When a Si vacancy with added 2 H near the interface of nitrided SiO2 on 4H-SiC(11-20) (2.2 Å into the 4H-SiC from interface 1) is calculated with HSE (remark: one site in one model; the passivant doesn't stay bonded at the defect; the defect moves or rebonds away from this site; its rebonding leaves an atom further out short of a bond; its depth differs with its charge), the total spin magnetisation in charge state +3 is 1 Bohr magnetons and the largest local magnetic moment by Hirshfeld analysis, on C, charge state +3 is 0.46 Bohr magnetons. When (CH3)3SiH on the clean Al(111) surface (coverage 0.91 per nm², intact) is calculated with r²SCAN+rVV10, the slab deformation energy is 0.00 eV, the E(adsorbate in adsorbed geometry) − E(relaxed free adsorbate) is 0.04 eV, the adsorbate-surface interaction energy relative to the deformed fragments is -0.43 eV and the nonlocal dispersion component of E_ads is -0.26 eV. When a surface In atom (bonded to 3 P, and to N of the adsorbate; 0.1 Å below the adsorbate-free surface's top heavy atom) beside the adsorbed product of the step NH3 → NH2* + H* (NH3 dissociates at a bond to H) on pristine InP(110) (coverage 0.68 per nm²) is calculated with PBEsol ΔSCF on r²SCAN+rVV10 geometries (remark: its lab check passed, but had no case like this; the product may have lower forms), the binding energy offset of the indium 3d5/2 photoemission peak from the substrate's own peak is -0.29 eV. When O at the F position adjacent to O at the F position in cubic CaF2 (in its lowest form at each charge) is calculated with HSE (remark: not checked against measurements), the formation energy relative to the unstrained crystal at -1.5% hydrostatic volume strain, defect charge 0 is 25 meV, the formation energy relative to the unstrained crystal at +1.5% hydrostatic volume strain, defect charge 0 is -32 meV, the E_f(ε) − E_f(0) for charge state q = 0, biaxial strain ε = -2% in the (001) plane, most favorable orientation is -70 meV, the E_f(ε) − E_f(0) for charge state q = 0, biaxial strain ε = +2% in the (001) plane, most favorable orientation is -251 meV, the change in defect formation energy at -1% strain under uniaxial stress along [110] for charge state 0, most favorable orientation is -6 meV and the change in defect formation energy at +1% strain under uniaxial stress along [110] for charge state 0, most favorable orientation is -64 meV. When vacancy-assisted Ge migration in Re in #194 (on Re's site, paired with a vacancy of Re) is calculated with RPBE on r²SCAN geometries (remark: not checked against measurements), the migration energy for three-dimensional diffusion is 1.67 eV, the energy of the highest solute–vacancy exchange transition state above the lowest-energy solute–vacancy pair is 0.74 eV and the binding energy of the solute–vacancy pair (positive values mean binding) is 0.38 eV. We ran harmonic transition-state theory on r²SCAN+rVV10//rev-vdW-DF2 on the reaction Mo((CH3)3CN)2Cl2* → Mo(CH3C(CH2)(CH3)N)((CH3)3CN)Cl2* + H* on Mo(110) precovered with 5.7 CH3 per nm² (1.75 nm² cell) (remark: the same calculation in rev-vdW-DF2 missed its lab check on clean surfaces' barriers; may be too fast, as any rise to the separated fragments isn't counted) and found that its log10 of the reactive sticking coefficient at 300 °C, neglecting site blocking by the layer is 0.0. When the reaction HCOOH* → CHOH* + O* on Ru(0001) precovered with 1.3 dmpd per nm² (1.59 nm² cell, dmpd: 2,4-dimethylpentadienyl) is calculated with rev-vdW-DF2 (remark: not checked against measurements; an adsorbed state may be short-lived), the reaction energy for separately adsorbed reactants and products is -0.46 eV. When Rh at the Al position in sapphire (Al2O3) (charge -3, spin 1/2, about C1 symmetry, nucleus: Rh with 3 O at 2.05 to 2.12 Å and 1 Al at 2.29 Å, part of the defect and with the most spin) is calculated with PBEsol on HSE06 geometries (remark: this charge is never the stable one), the N↑ − N↓ in the atom's Voronoi cell is 0.777 electrons. When an O atom (bonded to 1 In and 2 Ga; 2.96 Å from the defect) at an O vacancy (charge 0; the missing O was bonded to 1 In and 2 Ga; nearest metals Ga at 1.5 Å, In at 2.1 Å, Ga at 2.1 Å, In at 3.0 Å and In at 3.5 Å) in amorphous In-Ga-O with In:Ga = 2:1 is calculated with HSE06 on r²SCAN geometries (remark: such values missed their lab check; a learned potential made the glass), the NQCC C_Q for ¹⁷O is 5.07 MHz. When C at the Be position in wurtzite BeO in #186 (charge -2, C relaxed off the site, like an interstitial beside a vacancy) is calculated with r²SCAN, the minimum carbon–oxygen separation within the combined coordination environment of C and its starting site is 1.28 Å, the k_stretch(C–O) for the O closest to C among those adjacent to it or to its initial site is 56.0 eV/Å², the carbon–beryllium separation (2 closest Be atoms neighbouring C or its initial position) is 1.67 Å, the C–Be bond-stretching force constant k (2 closest Be among the neighbours of C and of its original site) is 14.9 eV/Å², the distance r(C–O) to the 2nd nearest of the O atoms adjacent to C or to its site before relaxation is 2.60 Å and the C–O stretching force constant for the 2nd nearest O atom among the neighbors of C and of its initial site is -0.4 eV/Å². We ran optB86b-vdW on a GaSe-supported ZrSSe layer (S-Zr-Se bottom to top) in AbbA BaC registry (sites lettered from the bottom, anions in capitals, strained to a common lattice) (remark: not checked against measurements) and found that its Δφ (electrostatic potential in vacuum, above minus below) is -109.2 mV, its interlayer shear mode frequency in the rigid-layer approximation is 12.2 1/cm and its rigid-layer LBM frequency is 29.7 1/cm. We ran RPBE//r²SCAN+rVV10 on the etch step F2(g) → 2 F (together on a further Si), with the surface's Si-Si and Si-H parted, and Si-H formed (the first reaction of F2 near the Si-Si dimer bond of (*Si)2(*SiH)SiF) on Si(100)-(2×1) passivated with one H per dimer atom (two per dimer) (1.18 nm² cell) (remark: not checked against measurements) and found that its adsorption energy E_ads prior to reaction, with negative values for exothermic adsorption is 0.06 eV. When an O atom (bonded to 3 Ga; 3.83 Å from the defect) at interstitial H (charge +1; as a hydroxyl; nearest metals Ga at 2.4 Å, Zn at 2.6 Å, Ga at 2.6 Å, Zn at 3.1 Å and Ga at 3.1 Å) in amorphous Ga-Zn-O with Ga:Zn = 5:1 is calculated with HSE06 on r²SCAN geometries (remark: such values missed their lab check; a learned potential made the glass; includes a lasting rearrangement of the glass), the NQCC C_Q for ¹⁷O is 6.17 MHz. When the As vacancy in cubic BAs in #216 (net spin 0 μB at charge +1 and 1 μB at charge 0) is calculated with HISS (remark: the same atoms are lower as another defect; such values missed their lab check), the free-to-bound emission linewidth at 0 K (electron capture in charge state +1) is 0.11 eV and the photoluminescence linewidth at 0 K for recombination of a valence-band hole with the defect in charge state 0 is 0.12 eV. We ran ωB97X-D3(BJ) on the transition state of the gas-phase reaction HfCp2Cl2 + cyclo[CH2SiH2CH2SiH2] → Hf(CH2SiH2CH2SiH2(cyclo[CHCHCHCHCH]))CpCl2 (singlet path; second reactant: a molecular model of a carbosilane ring of two Si; surface modeled: a low-k organosilicate) (remark: another of the model's groups binds in the highest saddle, which may lie too low) and found that its unsigned imaginary frequency νi is 162 1/cm, its d(Hf–H) of the shorter extra bond linking the two reactants is 2.11 Å, its Hf-H Mayer bond index for the shorter of the additional bonds between the reactant fragments is 0.23, its d(Hf–H) of the longer extra bond linking the two reactants is 2.37 Å, its bond order (Mayer) of the longer extra hafnium–hydrogen bond joining the two reactants is 0.13 and its length of the extra hafnium-silicon bond connecting the two reaction partners is 2.91 Å. We ran PBE0-D3(BJ)//ωB97X-D3(BJ) on the gas-phase dissociative electron attachment e⁻ + YCl2(NMe2) → YCl2 + NMe2⁻ (remark: not checked against measurements) and found that its Eth (thermochemical, 0 K) is 3.27 eV. We ran HSE on W at the Hf position adjacent to Lu at the Hf position in monoclinic HfO2 in #14 (charge -1, spin 1, about C1 symmetry, nucleus: Lu with 7 O at 2.15 to 2.35 Å, part of the defect, 3.3 Å from the atom with the most spin) and found that its N↑ − N↓ in the atom's Voronoi cell is 0.001 electrons, its s-projected spin magnetization within the atom's PAW sphere is 0.001 electrons and its f component of the site's PAW-sphere spin magnetisation is 0.001 electrons. We ran r²SCAN+rVV10//rev-vdW-DF2 on the Langmuir–Hinshelwood step Ni(tmeda)Cl2* + Al(C2H5)2* → Ni(tmeda)Cl* + Al(C2H5)2Cl* on Al-terminated NiAl(100) (tmeda: tetramethylethylenediamine) (remark: the same calculation in rev-vdW-DF2 missed its lab check; further bonds break past the saddle) and found that its activation energy relative to the separately adsorbed reactants is 0.40 eV. We ran r²SCAN on carbon on the silicon site near the HfO2/silicon(001) interface (3.2 Å into the Si from interface 1, the upper (001) face of Si against HfO2) (remark: one site in one model; shallow levels aren't counted) and found that its charge state stable for all Fermi levels in the Si band gap is 0.00 e. When diffusion of the interstitial N along the coincidence interface of C54 TiSi2(001) with Ru(0001) (matched at 1:3 surface cells, rotated by 29.9°, Ru strained by 2% and 1.4%, with a the shortest axis and c the longest) is calculated with GGA-PBEsol (remark: the same calculation in r2SCAN missed its lab check; an idealized interface), the migration activation energy Ea,m parallel to [110] is 0.65 eV, the in-plane migration barrier perpendicular to [110] is 0.73 eV, the minimum migration barrier over directions, relative to the bulk value is -0.16 eV and the migration barrier in the easiest direction minus the bulk's, plus the segregation energy is -0.50 eV. We ran GGA-PBEsol on the Σ3 symmetric tilt grain boundary with (112) boundary plane and [1-10] tilt axis in CsCl-type IrAl (pulled along its normal at 0 K with the lateral lattice held, 40-site bicrystal 4.2 Å across at its narrowest with boundaries 12 Å apart, 450 eV cutoff, strain counted from the clean bicrystal's length, tension positive) and found that its axial stress at an applied strain of 0% is 0.1 GPa, its axial stress at an applied strain of 3% is 10.8 GPa, its axial stress at an applied strain of 6% is 18.6 GPa, its axial stress at an applied strain of 9% is 24.3 GPa, its axial stress at an applied strain of 12% is 28.4 GPa and its axial stress at an applied strain of 13.5% is 29.9 GPa. We ran r²SCAN on an O atom (bonded to 2 In and 1 Ga at 1.87 to 2.37 Å) in amorphous In-Ga-Zn-O (In:Ga:Zn = 3:2:1) (defect-free, quenched sample 6) (remark: such values missed their lab check; a learned potential made the glass) and found that its NQCC C_Q for ¹⁷O is 4.12 MHz and its quadrupole asymmetry parameter η is 0.21. We ran r²SCAN-D4/SMD//B3LYP-D4 on the aqueous oxidation of the Ge-Si bond of Ge(SiH3)(OH)2-SiH3 (a cluster model of SiGe) by H2O2 with NH3 (3 further explicit waters, etchant at 1 mol/L, its parts already together, an alternative to the lowest path found, multistep oxidation) (remark: this method missed its lab check; ωB97M-V's barriers for Ge and SiGe are far above those from measured etch rates) and found that its ΔG‡ at 25 °C (maximum rise in G from the reactants or any prior minimum) is 32.5 kJ mol⁻¹. When the etch reaction GaF3(s) + 2 NMe3(g) → GaF3(NMe3)2(g) of crystalline GaF3 in R-3c is calculated with rev-vdW-DF2//r²SCAN+rVV10 (remark: only r2SCAN+rVV10 has a lab check's verdict), the overall energy of reaction per atom etched is -0.55 eV.